BCl3 on a clean Ge(111) slab with a (2×2) adatom–rest-atom structure, coverage 0.60 per nm², reacted: split into BCl2 (on Ge) and Cl (on Ge), 1 B-Cl bond opened by RPBE-D3//r²SCAN+rVV10 (remark: the same calculation in r2SCAN+rVV10 missed its lab check; other products may be lower) => E_ads for reactive adsorption from the gas phase (negative if exothermic) -0.89 eV
near-interface Si-O bond in monoclinic HfO2(001) on a-SiO2, 0.6 Å into the amorphous SiO2 from interface 1, total charge 0, reaction: Si-O + NH3 → Si-NH2 + H-O by r²SCAN + transition-state theory with a kT/h prefactor (remark: one path at one site in one model; the bonds that change differ from those named; more than one step, with one saddle converged; not checked against measurements) => log10 of the zero-point-energy-corrected forward reaction frequency in Hz (s⁻¹) at 125 °C -6.0, log10 of the zero-point-energy-corrected forward reaction frequency in Hz (s⁻¹) at 400 °C 1.9, log10 of the ZPE-corrected reverse rate constant in s⁻¹ at 125 °C -2.3, log10 of the ZPE-corrected reverse rate constant in s⁻¹ at 400 °C 4.1
C on O's site with added H near the interface of amorphous HfO2 on amorphous InGa3Zn2O8, 6.8 Å into the amorphous InGa3Zn2O8 from interface 2 by r2SCAN (remark: one site in one model; includes a wider rearrangement of the stack; not checked against measurements) => E_bind of H (isolated-atom reference, positive = stable against loss of the atom), same charge +2 with and without the atom 2.07 eV, E_bind of H (isolated-atom reference, positive = stable against loss of the atom), same charge +1 with and without the atom 4.04 eV, E_bind of H (isolated-atom reference, positive = stable against loss of the atom), same charge 0 with and without the atom 3.20 eV, E_bind of H (isolated-atom reference, positive = stable against loss of the atom), same charge -1 with and without the atom 4.17 eV
initially bare m-WO3(001) after substitution of 5.5 O/nm² by 2 F per O removed, 1.08 nm² cell by r²SCAN+rVV10 (remark: a rebuilt layer, which a real surface needn't reach) => number of severed backbonds in the slab cell 2
reactant complex of the gas-phase oxidative addition Ir(hfac)(CO) + HCl → IrH(hfac)Cl(CO), singlet; hfac: hexafluoroacetylacetonate by ωB97X-D3(BJ) => S_rel (298 K, 1 bar, separated reactants as zero) -134.2 J/(mol K), Hirshfeld charge of the first reactant fragment -0.27 e
InGaZnO4 (P2/m), Mn on Ga's site, Ga and Zn ordered in rows, charge -1, spin 5/2, about Cs symmetry, nucleus: In with 6 O at 2.15 to 2.22 Å, 3.63 Å from the atom with the most spin, mean of 2 alike by DD-PBE0 on HSE06 geometries => e²Qq/h of ¹¹⁵In 164 MHz, site spin magnetisation (Voronoi-cell integration) 0.002 electrons
Sc-doped wurtzite Zn0.67Mg0.33O with Sc on 12.5% of cation sites and charge-compensating vacancies on 6.25% of cation sites, stress-free, one quasi-random Zn23Mg16Sc6O48 cell, single domain by PBEsol (remark: not checked against measurements) => piezoelectric constant e31 -0.44 C/m², piezoelectric constant e15 -0.32 C/m², e31,f -2.48 C/m²
gaseous Ga(NMe2)3, name: tris(dimethylamido)gallium by G0W0@ωB97X-D3(BJ)//ωB97X-D3(BJ) (remark: not checked against measurements) => IE of occupied level 8, numbered from the top with degenerate levels merged 15.2 eV, IE of occupied level 9, numbered from the top with degenerate levels merged 15.7 eV, IE of occupied level 10, numbered from the top with degenerate levels merged 16.7 eV, IE of occupied level 11, numbered from the top with degenerate levels merged 19.7 eV, IE of occupied level 12, numbered from the top with degenerate levels merged 20.2 eV, IE of occupied level 13, numbered from the top with degenerate levels merged 22.5 eV
SiO2 on the (0001) and (000-1) surfaces of 4H-SiC, O atom (bonded to 3 Si at 1.74 to 1.81 Å; 4.7 Å from the defect's centre; 5.6 Å into the amorphous SiO2 from the interface at the C face (000-1) of 4H-SiC) at an O vacancy (charge +2; 2.5 Å into the amorphous SiO2 from the interface at the C face (000-1) of 4H-SiC) in a stack by PBEsol ΔSCF on HSE06 geometries (remark: atoms' shifts narrowly missed their lab check; one small model of the interface; atoms move off their sites) => final-state term of ΔE_B(O 1s) relative to the same atom in the defect-free model -0.38 eV
gaseous ZrPhCl3, name: trichloro(phenyl)zirconium by G0W0@ωB97X-D3(BJ)//ωB97X-D3(BJ) (remark: not checked against measurements) => IE of occupied level 13, numbered from the top with degenerate levels merged 17.5 eV, IE of occupied level 14, numbered from the top with degenerate levels merged 19.5 eV, IE of occupied level 15, numbered from the top with degenerate levels merged 19.9 eV, IE of occupied level 16, numbered from the top with degenerate levels merged 23.7 eV, IE of occupied level 17, numbered from the top with degenerate levels merged 24.5 eV, IE of occupied level 18, numbered from the top with degenerate levels merged 26.6 eV
α-SnO (P4/nmm), complex formed by an interstitial H atom and Na incorporated on the Sn sublattice, charge 0, atom: Sn with 3 O at 2.11 to 2.20 Å, 3.7 Å from the defect by r²SCAN ΔSCF (remark: such values missed their lab check, which had only other elements) => Sn 3d binding energy shift with respect to the pristine bulk -0.03 eV, initial-state Sn 3d binding-energy shift with respect to the pristine crystal 0.13 eV, final-state relaxation contribution to the Sn 3d BE shift from the perfect-lattice value -0.16 eV
baddeleyite-type HfO2, complex formed by the O vacancy and Si incorporated on the Hf sublattice, on the O site with 3 Hf neighbours at a mean 2.08 Å, net spin 0 μB at charge 0 and 1 μB at charge -1 by HSE06 (remark: one vibration describes it poorly; the host also self-traps holes; such values missed their lab check) => full width at half maximum of the emission band at 0 K for hole capture at charge -1 0.38 eV